| compound | space group | case | theory | remark | result | experiment |
|---|---|---|---|---|---|---|
| monoclinic Ge2NiPd | P2_1/m | - | DFT-PBE | - | density of states within about 0.2 eV of the Fermi energy 0.348 states/eV per atom | - |
| W4BTe | I-4m2 | - | DFT-PBE | - | density of states within about 0.2 eV of the Fermi energy 1.066 states/eV per atom | - |
| hexagonal Cr3Ge2Mn3 | P-6m2 | - | DFT-r2SCAN | doubtful | density of states within about 0.2 eV of the Fermi energy 0.609 states/eV per atom; degree of spin polarisation around EF -4.34 %; maximum local spin moment 2.168 Bohr magnetons | - |
| FeB-type SiTi | Pnma | (100) plane strained biaxially by +2% | DFT-PBEsol | - | density of states within about 0.2 eV of the Fermi energy 0.313 states/eV per atom; elastic strain energy 9.999 meV/atom; mean in-plane stress (negative in compression) 5.600 GPa | - |
| L12 Cu3Pd | Pm-3m | lattice parameters set to AuCu3 values | MS2 | - | density of states within about 0.2 eV of the Fermi energy 0.379 states/eV per atom | - |
| tetragonal GeMoSi3Ta | P4mm | - | DFT (LDA) | - | density of states within about 0.2 eV of the Fermi energy 0.239 states/eV per atom | - |
| hexagonal N3Ta2V | P-6 | (0001) plane strained biaxially by -2.25% | DFT-PBEsol | doubtful | density of states within about 0.2 eV of the Fermi energy 0.179 states/eV per atom | - |
| fluorite-type Al2Cu | Fm-3m | (001) biaxial strain, ε∥ = +3%, ε⊥ = 0 | DFT-PBEsol | - | density of states within about 0.2 eV of the Fermi energy 0.295 states/eV per atom; mean magnitude of the group velocity on the Fermi surface 11.07 10⁵ m/s; elastic strain energy 18.40 meV/atom; mean in-plane stress (negative in compression) 6.169 GPa | - |
| rhombohedral Ge2PbSi2 | R3m | pressurized to 1 GPa | revTPSS | - | density of states within about 0.2 eV of the Fermi energy 0.089 states/eV per atom | - |
| cubic Mn3NZn | Pm-3m | - | DFT-r2SCAN | - | density of states within about 0.2 eV of the Fermi energy 0.526 states/eV per atom; degree of spin polarisation around EF -22.34 %; maximum local spin moment 3.056 Bohr magnetons | ordered moment 1 μB (cubic, for Mn, 4.2 K, Mn II site) |
| Ca2P | R-3m | - | PBE+D3(BJ) | - | density of states within about 0.2 eV of the Fermi energy 0.678 states/eV per atom; mean magnitude of the group velocity on the Fermi surface 2.783 10⁵ m/s | - |
| MgPbF6 | P4/mmm | at 6 GPa | revTPSS | - | density of states within about 0.2 eV of the Fermi energy 0.284 states/eV per atom | - |
| tetragonal C2TaW | P4/mmm | - | WC | - | density of states within about 0.2 eV of the Fermi energy 0.409 states/eV per atom; mean magnitude of the group velocity on the Fermi surface 8.136 10⁵ m/s | - |
| CoFe | Cmmm | +1.5% uniaxial strain along [100] | DFT-PBE | - | density of states within about 0.2 eV of the Fermi energy 0.870 states/eV per atom; mean magnitude of the group velocity on the Fermi surface 3.689 10⁵ m/s; degree of spin polarisation around EF -63.43 %; maximum local spin moment 2.576 Bohr magnetons | unstrained CoFe (Pm-3m): ordered moment 2.9 μB (for Fe) |
| tetragonal AuCu2Ti | P4/mmm | (001) plane strained biaxially by -2% | DFT-PBEsol | - | density of states within about 0.2 eV of the Fermi energy 0.778 states/eV per atom; degree of spin polarisation around EF 21.61 %; maximum local spin moment 0.365 Bohr magnetons; elastic strain energy 4.847 meV/atom; mean in-plane stress (negative in compression) -2.401 GPa | - |
| orthorhombic Ge2Pd2Ru3Si3 | Cmmm | pressurized to 3 GPa | r²SCAN+D3(BJ) | doubtful | density of states within about 0.2 eV of the Fermi energy 0.269 states/eV per atom | - |